Simulation summary

At the DFT-r2SCAN level, Ag on Zr's site in monoclinic ZrO2 in P21/c shows a d_min(Ag–O), q = +1 of 1.98 Å and a distance of the Ag atom from the lattice site, charge +1 of 0.62 Å.

At the DFT-r2SCAN level, Ag(i) in HfZrO4 (hafnium zirconium oxide) in P-1 (alloy with an ordered atomic arrangement) shows a d_min(Ag–O), q = +1 of 2.13 Å and a d_min(Ag–O), q = -1 of 2.13 Å.